DFT results

At the r2SCAN+D3(BJ) level, an isolated sheet of monoclinic In$_{3}$Ga$_{3}$SSe$_{5}$ in Cm, No. 8 (2-layer slab) shows a cleaving energy of 0.27 J/m^2.
According to optB88-vdW, an isolated sheet of orthorhombic GeSSe in Pmm2, No. 25 (thickness 1 layer) has a cleaving energy of 0.37 J/m^2.
At the rVV10 level, an isolated sheet of monoclinic NbTi$_{2}$SnS$_{8}$ in C2, No. 5 (3-layer slab) shows a cleaving energy of 0.39 J/m^2.
At the PET-OMat-S+D3(BJ) (machine-learned potential) level, a sheet of BiSBr in P21/m (1 layer) shows a cleaving energy of 0.23 J/m^2.
According to r2SCAN+rVV10, an isolated sheet of monoclinic MnNb$_{2}$S$_{6}$ in C2/m, No. 12 (2-layer slab) (remark: not the ground state) has a cleaving energy of 0.37 J/m^2.
According to rVV10, an isolated sheet of triclinic NbSe$_{2}$IBr in P$\bar{1}$, No. 2 (thickness 1 layer) has a cleaving energy of 0.32 J/m^2.
At the PET-OMat-S+D3(BJ) (machine-learned potential) level, a 2D sheet of HfTiSnS6 (hafnium titanium tin sulfide) in R3 (1L) shows a cleaving energy of 0.39 J/m^2.
According to r2SCAN+rVV10, an isolated sheet of monoclinic RhMnSe$_{4}$ in P2/m, No. 10 (2-layer slab) has a cleaving energy of 0.51 J/m^2.
According to rVV10, an isolated sheet of rhombohedral PtSSe in R$\bar{3}$m, No. 166 (4-layer slab) has a cleaving energy of 0.56 J/m^2.
At the HSE06+D3 level, a sheet of KC2N5H4O6 in P1 (2 layers) shows a cleaving energy of 0.54 J/m^2.
According to r2SCAN+D3(BJ), an isolated sheet of rhombohedral Cu$_{2}$SnCl$_{6}$ in R$\bar{3}$, No. 148 (2-layer slab) has a cleaving energy of 0.27 J/m^2.
At the r2SCAN+D3(BJ)-ATM level, a sheet of Mo2S3Se in Pmc21 (3 layers) shows a cleaving energy of 0.35 J/m^2.
According to HSE06+D3, an isolated sheet of monoclinic TiS$_{2}$I$_{2}$ in C2/m, No. 12 (thickness 1 layer) has a cleaving energy of 0.15 J/m^2.
According to r2SCAN+D3(BJ), an isolated sheet of monoclinic HfZrSSe$_{3}$ in Cm, No. 8 (thickness 1 layer) has a cleaving energy of 0.34 J/m^2.
At the rVV10 level, an isolated sheet of monoclinic ScTaO$_{4}$ in P2/m, No. 10 (3-layer slab) shows a cleaving energy of 0.35 J/m^2.
According to r2SCAN+D3(BJ)-ATM, an isolated sheet of monoclinic HfSnPtSe$_{6}$ in Cm, No. 8 (thickness 1 layer) has a cleaving energy of 0.27 J/m^2.
According to HSE06+D3, a sheet of CuTeSeCl in P21/c (1 layer) has a cleaving energy of 0.28 J/m^2.
According to rVV10, an isolated sheet of monoclinic MoVTe$_{4}$ in Cm, No. 8 (3-layer slab) has a cleaving energy of 0.57 J/m^2.
At the r2SCAN+D3(BJ)-ATM level, an isolated sheet of monoclinic Sn$_{2}$O$_{3}$ in C2/m, No. 12 (thickness 1 layer) shows a cleaving energy of 0.29 J/m^2.
According to rVV10, an isolated sheet of monoclinic ScBi$_{4}$SbTe$_{9}$ in Cm, No. 8 (thickness 1 layer) has a cleaving energy of 0.41 J/m^2.
At the rVV10 level, a sheet of Ga2SeS in P2/m (2 layers) shows a cleaving energy of 0.33 J/m^2.
According to SevenNet-0+D3(BJ) (machine-learned potential), an isolated sheet of rhombohedral BaBi$_{2}$O$_{4}$ in R$\bar{3}$m, No. 166 (thickness 1 layer) has a cleaving energy of 0.39 J/m^2.
At the r2SCAN+D3(BJ) level, an isolated sheet of orthorhombic ScOCl in Pmmn, No. 59 (3-layer slab) shows a cleaving energy of 0.23 J/m^2.
At the r2SCAN+D3(BJ)-ATM+SOC level, a sheet of SnZnS2 in Cm (2 layers) shows a cleaving energy of 0.37 J/m^2.
At the r2SCAN+D3(BJ) level, a 2D sheet of Mo2ReS4Se2 in Cm (1L) shows a cleaving energy of 0.43 J/m^2.
At the r2SCAN+D3(BJ) level, an isolated sheet of orthorhombic ScSe$_{5}$ in Cmcm, No. 63 (2-layer slab) (remark: doubtful) shows a cleaving energy of 0.31 J/m^2.
According to r2SCAN+D3(BJ), an isolated sheet of monoclinic AlPS$_{4}$ in C2/m, No. 12 (2-layer slab) has a cleaving energy of 0.31 J/m^2.
At the r2SCAN+D3(BJ) level, an isolated sheet of monoclinic W$_{2}$S$_{3}$Te in C2/m, No. 12 (2-layer slab) shows a cleaving energy of 0.50 J/m^2.
According to r2SCAN+rVV10, a sheet of NiBi2F8 in C2/m (2 layers) (remark: not the ground state) has a cleaving energy of 0.38 J/m^2.
At the rVV10 level, an isolated sheet of rhombohedral ZrSHBr in R3m, No. 160 (2-layer slab) shows a cleaving energy of 0.52 J/m^2.
According to rVV10, an isolated sheet of monoclinic Hf$_{4}$TiSSe$_{9}$ in Cm, No. 8 (thickness 1 layer) (remark: doubtful: differences from other cells or methods may come from unequal k-meshes, smearings or other settings) has a cleaving energy of 0.40 J/m^2.
According to rev-vdW-DF2, an isolated sheet of monoclinic ScTaS$_{4}$ in P2/m, No. 10 (2-layer slab) has a cleaving energy of 0.37 J/m^2.